Calculated properties

Ba4Zn2As2BiSb (Pm, no. 6) by LDA (remark: doubtful: it includes the strain energy of another functional's geometry) => mixing energy relative to Ba2ZnAsSb and Ba2ZnAsBi in the P21/m structure 0.805 meV per atom